Calculated properties

At the LDA level, a free-standing 2D crystal of BiSbTe3 (+3% in-plane biaxial strain) shows a calculated width of the largest electronic gap close to EF of 0.427 eV and a calculated energy gap between occupied and unoccupied states of 0.427 eV.